Calculated properties

Within MS-PBEl, YPt2Sn (P63/mmc) (-1.5% uniaxial strain along [1-100]) is found to have an average DOS within approximately ±0.2 eV of the Fermi level of 0.425 states/eV per atom.